Computed values

At the LDA level, In1 Lu1 N4 Sc2 [P2/m] (remark: doubtful: it includes the strain energy of another functional's geometry) shows a formation energy per atom of -1.7 eV/atom.
According to r2SCAN, melilite-type Ba2CdGe2O7 has a formation energy per atom of -2.3 eV/atom.